With DFT (r2SCAN), we obtain for Ti₂Ta₂PtC₃ in P6₃/mmc a formation energy per atom of -0.84 eV atom⁻¹.

With DFT (r2SCAN), we obtain for SrC3I in P21/m a formation energy per atom of -0.61 eV atom⁻¹.